Calculated properties

Formula & Symmetry & Functional & Remark & E_f [eV/atom] \\
\hline
YCuSe2 & C2/m, No. 12 & MS1 & doubtful: it includes the strain energy of another functional's geometry & -1.29 \\
BaCaCu2Ga2 & P-3m1, No. 164 & PET-OMAD-S (machine-learned potential) & - & -0.27 \\
IrPdCuAl & F-43m, No. 216 & N12 & - & -0.51 \\
NaInS2 & P3m1, No. 156 & PET-MAD-S 1.6 (machine-learned potential) & - & -1.06 \\
MgCd2AsClI2 & Pm, No. 6 & PBEsol & - & -0.76 \\
RbRhS2 & P-3m1, No. 164 & PBEsol & - & -0.80 \\
InAl6P7 & R3m, No. 160 & vdW-DF3-opt1 & doubtful: it includes the strain energy of another functional's geometry & -0.58 \\
BaSrIn2 & P4/mmm, No. 123 & PBEsol+D3(BJ) & doubtful: it includes the strain energy of another functional's geometry & -0.44 \\
Sc3LiIn3Si2 & P-62m, No. 189 & PET-OMAD-S (machine-learned potential) & - & -0.49 \\
CdAlAsSe & R3m, No. 160 & PBEsol & - & -0.49 \\
HgGa4Sb4Te & R3m, No. 160 & r2SCAN & - & -0.21 \\
CaAuLiGe2 & I-4m2 & PBEsol & - & -0.57 \\